[transition-state theory on optB88-vdW//r2SCAN+rVV10] bare Mo(110), MoCl5 adsorbed on a full inhibitor layer of phenol (bound by phenol → C6H5O* + ½ H2; 2.6 per nm²), less one molecule per cell,, 1.54 nm² cell, gas at 10 Pa (remark: not checked against measurements; with estimated vibrations): log10 of the equilibrium fractional coverage by the intact molecule, ignoring reactions (400 °C) = 0.0
[ωB97M(2)//PBE0-D3(BJ)] gas-phase reaction SiEt → Si + Et: bond dissociation enthalpy at 298 K = 274.7 kJ/mol
[ωB97M-V without VV10//ωB97X-D3(BJ)] gaseous RuH(CO)3, name: tricarbonylhydridoruthenium: dipole moment = 0.69 D
[r2SCAN+rVV10//rev-vdW-DF2] W(110) with adsorbed CH2CN (remark: the same calculation in rev-vdW-DF2 missed its lab check): formation energy (against CH4(g), NH3(g) and H2(g)) = 1.07 eV
[PBE0-D3(BJ)//ωB97X-D3(BJ)] gas-phase dissociation GaMe(Me-amd) → Ga(Me-amd) + CH3, Me-amd: N,N'-dimethylacetamidinato (remark: not checked against measurements): bond dissociation energy at 0 K = 1.32 eV
[HSE06 on r2SCAN geometries] 3C-SiC (space group F-43m) doped with 1.8×10²¹ cm⁻³ In occupying 3.7% of the C sites, periodic dopants in the neutral charge state, lattice vectors of the r2SCAN-relaxed undoped host, spin-orbit effects omitted (remark: not checked against measurements): calculated mean energy of the second-lowest majority-spin In p level in the gap (above the valence band edge) = 2.25 eV, calculated bottom of the second-lowest majority-spin In p level in the gap (above the valence band edge) = 2.25 eV, calculated top of the second-lowest majority-spin In p level in the gap (above the valence band edge) = 2.25 eV, filling of the second-lowest majority-spin In p level in the gap = 100 %, share on In of the second-lowest majority-spin In p level in the gap = 29 %
[transition-state theory on r2SCAN+rVV10] Ru monomer at an A step (square microfacet) on Cu(111) (remark: this method missed its lab check on barriers; the adatom is metastable, as it's lower once it enters or rearranges the surface): rate per path of hopping along the step's foot (25 °C) = 2e+06 s⁻¹, rate per path of hopping along the step's foot (100 °C) = 3.5e+07 s⁻¹, rate per path of hopping along the step's foot (250 °C) = 9.4e+08 s⁻¹, rate per path of hopping along the step's foot (400 °C) = 5.8e+09 s⁻¹
[r2SCAN-D4//ωB97X-D3(BJ)] gaseous GeCpMe3, name: (cyclopentadienyl)trimethylgermane (remark: not checked against measurements; the ion is at best metastable): adiabatic electron affinity (the anion is in loosely held pieces) = -0.34 eV, anion vertical detachment energy (the anion is in loosely held pieces) = 1.68 eV
[PBE0-D3(BJ)//ωB97X-D3(BJ)] gaseous SiMe2(iBu), name: isobutyldimethylsilicon (remark: not checked against measurements): vertical ionization energy = 7.07 eV, adiabatic ionization energy = 5.96 eV, vertical electron affinity = 0.22 eV, anion vertical detachment energy = 1.35 eV
[RPBE ΔSCF on r2SCAN+rVV10 geometries] NiAl(110) (clean surface), F atom (bonded to 2 Al of the surface; one of 2 alike) of reacted F2 (split into 2 × F (on Al)), adsorption density 1.08 nm⁻² (remark: its lab check passed, but had no case like this; other products may be lower): core-level F 1s binding energy (from the Fermi level, calibrated to one measured line) = 684.89 eV
[binary-encounter-Bethe (BEB) theory on Hartree-Fock orbitals with an ωB97M-V threshold] gaseous BMeCl2, name: dichloro(methyl)borane (remark: not checked against measurements): total electron-impact ionization cross section at 100 eV = 10.2 Å², total electron-impact ionization cross section at 200 eV = 7.94 Å², total electron-impact ionization cross section at 500 eV = 4.59 Å², total electron-impact ionization cross section at 1000 eV = 2.76 Å²
[r2SCAN with semicore states] amorphous oxide with a metal composition of In:Ga:Zn = 2:1:2, O atom (bonded to 2 Ga and 1 Zn at 1.83 to 1.95 Å), defect-free, melt-quenched sample 4 (remark: such values missed their lab check; a learned potential made the glass): quadrupole coupling C_Q of ¹⁷O = -4.42 MHz
[r2SCAN+rVV10] amorphous SiO2 with 4.1 OH/nm², band of the antisymmetric C-H stretch of CH3 bonded to N (the lower in wavenumber of 2 such; 3 modes per cell) at the reacting site before the step O-H* + O-Hf(NEtMe)3* → (O)2Hf(NEtMe)2* + HNEtMe (earlier: Hf(NEtMe)4 binds at O-H and loses NEtMe as HNEtMe), 1.5 nm² supercell (remark: not checked against measurements; one small patch, and a learned potential made the glass): infrared intensity (per cell, field normal to the surface) = 3.8 km/mol
[RPBE//rev-vdW-DF2] the reaction Mo((CH3)3CNH)((CH3)3CN)(NH)* → Mo((CH3)3CNH2)((CH3)3CN)N* on Mo/N-terminated β-Mo2N(001) (remark: this method puts whole depositions too far uphill): reaction energy (each species adsorbed separately) = 0.36 eV
[r2SCAN+rVV10] AlN(10-10) (clean surface), C atom (bonded to H, N and C; one of 2 alike) of intact adsorbed pyridine, adsorption density 1.08 nm⁻²: bond length C-H = 1.09 Å, bond length C-N = 1.35 Å, bond length C-C = 1.38 Å, height above the adsorbate-free surface's top heavy atom = 2.6 Å
[ωB97M-V//ωB97X-D3(BJ)] gaseous NbMe⁺, quartet, cation of: methylniobium (remark: the doublet is spin-contaminated, so the true gap may differ much): electronic energy of the doublet relative to the quartet = 0.53 eV
[HSE06 on r2SCAN geometries] amorphous InGaZnO4, O atom (bonded to 1 In, 2 Ga and 1 Zn; 3.60 Å from the defect) at interstitial H (charge +1; as a hydroxyl; nearest metals Ga at 2.5 Å, Zn at 2.5 Å, Zn at 2.7 Å, Ga at 2.7 Å and Ga at 2.8 Å) (remark: such values missed their lab check; a learned potential made the glass; includes a lasting rearrangement of the glass): quadrupole coupling C_Q of ¹⁷O = 3.20 MHz
[RPBE//rev-vdW-DF2] elementary step SiH2CH2CHCH2* + * → SiHCH2CHCH2* + H* on NiSi2(111) with Si termination (remark: the saddle is mainly another motion than the bond's breaking): activation barrier from the adsorbed reactant = 0.66 eV
[PBEsol] Hf0.5Zr0.5O2 in the monoclinic P21/c phase, Sc substituting on 6.25% of cation sites and F on 3.12% of anion sites, σ = 0, single SQS configuration, Hf15Zr15Sc2O62F2 (remark: not checked against measurements): energy relative to the polar Pca21 phase = -54.4 meV per formula unit
[dielectric-dependent range-separated hybrid r2SCAN] vacancy of S in free-standing monolayer WS2 (2H) under 2% biaxial compression (remark: such values missed their lab check): transition level above valence band (0/-1) = 2.36 eV, transition level below conduction band (0/-1) = 0.76 eV, transition level relative to the vacuum level (0/-1) = -4.00 eV
[transition-state theory on HSE06-D3(BJ)//r2SCAN+rVV10] amorphous WO3 with 4.1 OH per nm² (a model of tungsten's native oxide), reaction O-H* + Hf(NMe2)4 → O-Hf(NMe2)3* + HNMe2 (Hf(NMe2)4 = tetrakis(dimethylamido)hafnium) at a full inhibitor layer of trimethoxy(propyl)silane (bound by Si(nPr)(OMe)3 + H* → SiC5H13O2* + CH4O; 2.0 per nm²), less one molecule per cell,, 1.46 nm² cell, gas at 10 Pa (remark: not checked against measurements; from a constrained structure, not a true saddle; one patch of a glass that a learned potential made; with estimated vibrations): log10 of the net rate per site in s⁻¹, ignoring competing reactions (150 °C) = 4.0, log10 of the net rate per site in s⁻¹, ignoring competing reactions (250 °C) = 2.6, log10 of the net rate per site in s⁻¹, ignoring competing reactions (350 °C) = 1.4
[LC-ωPBE-D3(BJ)/SMD//B3LYP-D4] Si–Si bond rupture in aqueous medium with F⁻ as the etching species (silicon represented by the cluster Si(OH)3–SiH3), extra explicit waters: 3, etchant: 1 M, mechanism: associative (remark: this method missed its lab check): Gibbs energy barrier at 25 °C (largest rise from the reactants or any minimum reached first) = 71.0 kJ/mol, log10 of the Eyring rate per bond in s⁻¹ (25 °C, 1 mol/L of etchant) = 0.3
[r2SCAN+rVV10] atomic fluorine on clean p(2×2)-reconstructed Ge(100) with asymmetric dimers, 0.78/nm² coverage: shortest bond from adsorbate F to surface Ge = 1.76 Å
[r²SCAN] AlN in the NaCl (B1) structure containing 8.33% lanthanum on the metal sites, σ = 0, single SQS configuration, Al44La4N48 (remark: the same calculation in r2SCAN+rVV10 missed its lab check): energy relative to the wurtzite phase = 471.4 meV per formula unit
[HSE06] scandium-doped wurtzite AlN (16.7% of cation sites) with dopants only in alternate basal planes, σ = 0, Al40Sc8N48 supercell, monodomain: piezoelectric constant d33 = 9.2 pm/V, piezoelectric constant d31 = -3.6 pm/V, piezoelectric constant d15 = -2.8 pm/V, piezoelectric constant d33,f of a clamped film (along c) = 6.20 pm/V
[HSE06] beta-trisilicon tetranitride (P6_3/m), indium-for-silicon substitution (remark: a lower state may be missing; not checked against measurements): zero phonon line (electron capture at charge 0) = 5.13 eV, relaxation energy (electron capture at charge 0) = 0.86 eV, mean phonon energy (electron capture at charge 0) = 88 meV, lower bound on the Huang Rhys factor (electron capture at charge 0) = 9.8, classical barrier to nonradiative capture (electron capture at charge 0) = 5.27 eV, emission peak if radiative (electron capture at charge 0) = 4.27 eV
[binary-encounter-Bethe (BEB) theory on Hartree-Fock orbitals with an ωB97M-V threshold] gaseous TiF(OH)3, name: fluorotrihydroxotitanium (remark: not checked against measurements; Hartree-Fock's electronic state may differ from DFT's): electron-impact ionization rate coefficient (Maxwellian electrons, kT = 2 eV) = 4.6e-17 m³/s, electron-impact ionization rate coefficient (Maxwellian electrons, kT = 3 eV) = 6.2e-16 m³/s, electron-impact ionization rate coefficient (Maxwellian electrons, kT = 5 eV) = 6e-15 m³/s, electron-impact ionization rate coefficient (Maxwellian electrons, kT = 10 eV) = 4.3e-14 m³/s
[CCSD(T)//ωB97X-D3(BJ)] gas-phase dissociative ionization e⁻ + AsH2(SiMe3) → AsH2 + SiMe3⁺ + 2 e⁻ (remark: not checked against measurements): thermochemical threshold energy at 0 K = 9.18 eV
[CCSD(T)//ωB97X-D3(BJ)] F atom elimination from AsFCl upon gas-phase electron capture to leave the AsCl⁻ anion (remark: not checked against measurements): thermochemical threshold energy at 0 K = 3.04 eV
[ωB97M-V//r2SCAN+rVV10] bare wz-ZnO(10-10), reaction Zn* + 2 Hhfac(g) → Zn vacancy holding 2 H + Zn(hfac)2(g) at a top Zn atom (originally bonded to 3 O), surface unit cell of 1.34 nm² (remark: r2SCAN+rVV10 missed its lab check on which materials etch; a structure isn't fully relaxed): overall reaction energy per atom removed = -1.20 eV
[LAK] trigonal Ba7Al13 (P-3m1), r2SCAN-relaxed structure: product ρλ of resistivity and mean free path (constant mean free path, along a) = 26.3 ×10⁻¹⁶ Ω m², product ρλ of resistivity and mean free path (constant mean free path, along c) = 91.2 ×10⁻¹⁶ Ω m², product ρλ of resistivity and mean free path (constant mean free path, from the conductivity's mean over directions) = 34.5 ×10⁻¹⁶ Ω m²
[PBE0-D3(BJ)] the gas-phase reaction AlH3(NMe3) + H2O → AlH2(OH)(NMe3) + H2: magnitude of the transition state's imaginary frequency = 1090 cm-1, O-H distance in the transition state (breaking bond) = 1.247 Å, Al-H distance in the transition state (breaking bond) = 1.882 Å, H-H distance in the transition state (forming bond) = 1.011 Å, Al-O distance in the transition state (forming bond) = 1.913 Å